Calculated properties

When neutral Ge on the Te site (Ge_Te) (site 4 of 4) in Ge3SeSn2Te4 in Cm (30-atom cell, from the pure elements) is calculated with HSE06 (remark: doubtful: it includes the strain energy of another functional's geometry), the defect formation energy is 1.82 eV.

We ran vdW-DF3-opt2 on a neutral B vacancy defect (v_B) (site 4 of 4) in B6N5P in Pmm2 (48-atom cell, from the pure elements) (remark: doubtful: it includes the strain energy of another functional's geometry) and found that its defect formation energy is -0.38 eV.

We ran PBEsol on a neutral V-on-Pd antisite (site 1 of 4) in Hf2VPd9 in P4/mmm (24-atom cell, from the pure elements) and found that its defect formation energy is 0.86 eV.

When a neutral Cr vacancy (6-fold site) in Cr3GaC2 in P63/mmc (48-atom cell, from the pure elements) is calculated with BEEF-vdW (remark: doubtful: it includes the strain energy of another functional's geometry), the defect formation energy is 2.59 eV.

We ran HSE06 on neutral La on the Ir site (La_Ir) in La-Ir-Al compound LaIr2Al3 in Cmcm (24-atom cell, from the pure elements) (remark: doubtful: it includes the strain energy of another functional's geometry) and found that its defect formation energy is 4.28 eV.

We ran LDA on a neutral C vacancy in Ge5Si2C in Pm (32-atom cell, from the pure elements) (remark: doubtful: it includes the strain energy of another functional's geometry) and found that its defect formation energy is -0.83 eV.

When a neutral O vacancy defect (v_O) (site 3 of 4) in MgCdZn6O8 (magnesium cadmium zinc oxide) in P3m1 (32-atom cell, from the pure elements) is calculated with MACE-MPA-0 (machine-learned potential), the defect formation energy is 4.91 eV.

When a neutral Cd vacancy defect (v_Cd) (site 3 of 4) in ordered CdS0.75Se0.25 in P3m1 (32-atom cell, from the pure elements) is calculated with r2SCAN+D4 (remark: doubtful: it includes the strain energy of another functional's geometry), the defect formation energy is 4.40 eV.